First-principles data

Within PBEsol, the (110) ordered Hf₀.₈Zr₀.₂C surface (space group C2/m) (thickness t = 12.3 Å) is found to have a ⟨dNN⟩ of 2.199 Å, a geometric slab thickness excluding atomic radii of 11.39 Å and a separation of the closest pair of atoms of 2.032 Å.
Within PBEsol, the (110) Heusler LiPd₂Ga surface (thickness t = 10.5 Å) is found to have a ⟨dNN⟩ of 2.544 Å, a geometric slab thickness excluding atomic radii of 9.362 Å and a separation of the closest pair of atoms of 2.478 Å.
Within PBE, the (110) NaLaO₂ surface (space group I4₁/amd) (thickness t = 6.8 Å) is found to have a ⟨dNN⟩ of 2.249 Å, a geometric slab thickness excluding atomic radii of 4.809 Å and a separation of the closest pair of atoms of 2.228 Å.
Within rev-vdW-DF2, a sheet of orthorhombic GeS (space group Pnma) (1 layer) is found to have a ⟨dNN⟩ of 2.417 Å, a thickness t measured between outermost atomic centres of 2.579 Å, an a-axis lattice constant of 3.671 Å and a unit-cell parameter b of 4.351 Å.
The (11-20) surface of Ga3Al2P5 (space group R3m) (5.8 Å film) was studied in PBE, where its ⟨dNN⟩ equals 2.358 Å, its geometric slab thickness excluding atomic radii equals 4.311 Å and its separation of the closest pair of atoms equals 2.339 Å.
Within PBE, the (010) ordered Zr₀.₅Ti₀.₅Si surface (space group P2₁/m) (thickness t = 5.6 Å) is found to have a ⟨dNN⟩ of 2.507 Å, a geometric slab thickness excluding atomic radii of 3.935 Å and a separation of the closest pair of atoms of 2.390 Å.
Within r2SCAN, the (110) pyrite IrO₂ surface (thickness t = 6.9 Å) is found to have a ⟨dNN⟩ of 1.931 Å, a geometric slab thickness excluding atomic radii of 6.478 Å and a separation of the closest pair of atoms of 1.893 Å.
Within rVV10, an ultrathin sheet of ordered W₀.₅Mo₀.₅Te₂ (space group Pmma) (3 ML) is found to have a ⟨dNN⟩ of 2.765 Å, a thickness t measured between outermost atomic centres of 17.91 Å and an average spacing between neighboring layers of 7.125 Å.
the (112̄0) MoSiC₂ surface (space group P6₃mc) (thickness t = 7.8 Å) was studied in PBE, where its ⟨dNN⟩ equals 1.900 Å, its geometric slab thickness excluding atomic radii equals 6.418 Å and its separation of the closest pair of atoms equals 1.817 Å.
the (112̄0) InGaSe₃ surface (space group R3c) (thickness t = 6.8 Å) was studied in PBE, where its ⟨dNN⟩ equals 2.477 Å, its geometric slab thickness excluding atomic radii equals 6.088 Å and its separation of the closest pair of atoms equals 2.370 Å.
the (112̄0) EuGe2-type BaSi₂ surface (thickness t = 12.2 Å) was studied in PBE, where its ⟨dNN⟩ equals 2.741 Å, its geometric slab thickness excluding atomic radii equals 10.87 Å and its separation of the closest pair of atoms equals 2.382 Å.
the (101̄0) TaAl surface (space group R3̄m) (thickness t = 5.1 Å) was studied in PBE, where its ⟨dNN⟩ equals 2.721 Å, its geometric slab thickness excluding atomic radii equals 4.239 Å and its separation of the closest pair of atoms equals 2.672 Å.
A thin film exposing the (110) face of LiPd₂Sn (~9 Å thick, outermost Sn replaced by Zn) was studied in PBE, where its ⟨dNN⟩ equals 2.624 Å, its thickness t measured between outermost atomic centres equals 6.965 Å and its separation between a replacement atom and the closest atom in the rest of the thin film equals 2.636 Å.
Within PBE, the (100) surface of In3Al2As2Sb3 (space group Imm2) (6.7 Å film) is found to have a ⟨dNN⟩ of 2.675 Å, a geometric slab thickness excluding atomic radii of 5.267 Å and a separation of the closest pair of atoms of 2.473 Å.
Within PBE, the (110) SrHg surface (space group Pm3̄m) (thickness t = 14.2 Å) is found to have a ⟨dNN⟩ of 3.418 Å, a geometric slab thickness excluding atomic radii of 11.34 Å and a separation of the closest pair of atoms of 3.382 Å.
An ultrathin sheet of ordered PtSe₁.₅Te₀.₅ (space group P3m1) (1-layer) was studied in PBE+D3(BJ), where its ⟨dNN⟩ equals 2.563 Å, its thickness t measured between outermost atomic centres equals 7.692 Å and its a-axis lattice constant equals 3.814 Å.